{"formula": "hexagonal Mg3Au", "sg": "P63/mmc", "case": "(0001) surface plane, 17.2 Å thick", "xc": "PBE", "mean distance to the nearest neighbour [Å]": 2.767, "distance between the film's outermost nuclei [Å]": 15.60, "shortest distance between two atoms [Å]": 2.712}
{"formula": "β-tin Si", "sg": "I41/amd", "case": "(110) surface, 8.5 Å film", "xc": "PBE", "mean distance to the nearest neighbour [Å]": 2.439, "distance between the film's outermost nuclei [Å]": 6.656, "shortest distance between two atoms [Å]": 2.419}